tetragonal WSi2 | r²SCAN (remark: doubtful) | density of states within about 0.2 eV of the Fermi level 0.067 states/eV per atom
SrPbRu2O6 (P4/mmm) | SevenNet-0 (machine-learned potential) | lowest optical phonon at the zone centre (negative if imaginary) -120.0 cm⁻¹
CaCdSi2O6 (C2/c) | r²SCAN | static dielectric constant 8.9
Hf3RuN2 (Cc) | PET-OMat-S (machine-learned potential) (remark: without LO-TO splitting) | highest zone-center phonon 576 cm⁻¹
Sn2PO4Cl (Ama2), +1.6% biaxial strain parallel to (001) | GGA-PBEsol | hole mass (harmonic mean over directions) 0.689 m_e | energy relative to the unstrained cell 1.799 meV/atom | mean in-plane stress, positive in tension 1.262 GPa
TiSO5 (Pnma), +1% strain applied along the [010] axis | BLYP | calculated band gap 2.20 eV
B3P2As (I-4m2), -1% strain applied along the [100] axis | GFN1-xTB (tight binding) | hole mass (harmonic mean over directions) 0.235 m_e | energy relative to the unstrained cell 1.281 meV/atom | uniaxial stress, positive in tension -3.357 GPa
Fe2BiCl, two-dimensional crystal | GGA-PBEsol (remark: doubtful) | work function 4.38 eV
In2S3 (R-3c), -1% biaxial strain parallel to (10-10) | GGA-PBE | energy relative to the unstrained cell 1.566 meV/atom | mean in-plane stress, positive in tension -1.005 GPa
Ba3Sn2TiO9 (P4/mmm) | MACE-MPA-0 (machine-learned potential) (remark: without LO-TO splitting) | highest zone-center phonon 649 cm⁻¹
CdGeO3 (R-3c), +1% biaxial strain parallel to (0001) | GGA-PBEsol | strain normal to the (0001) plane -0.677 %
BaAg2Se2 (I4/mmm), +1% biaxial strain parallel to (001) | GGA-PBE | lattice constant a 4.286 Å | lattice constant c 14.03 Å | density 6.582 g/cm³ | mean distance to the nearest neighbour 2.933 Å | shortest distance from Se to its first shell of neighbours 2.796 Å | longest distance from Se to its first shell of neighbours 2.796 Å
Co2ZrSi6 (P-3m1) | GGA-PBEsol | volume 14.5 Å³ per atom
GaAlAs2 (Cm), +0.8% strain applied along the [100] axis | PW91 | electron effective mass 0.07 electron masses
CrNbN2 (R-3m), pressure: 10 GPa | GGA-PBEsol | density of states within about 0.2 eV of the Fermi level 0.485 states/eV per atom | mean Fermi velocity 5.158 10⁵ m/s | spin polarisation near the Fermi level -3.07 % | largest spin moment on one atom 1.668 μB
Na4PbO4 (P-1) | GGA-PBEsol (remark: doubtful) | hole mass (harmonic mean over directions) 1.547 m_e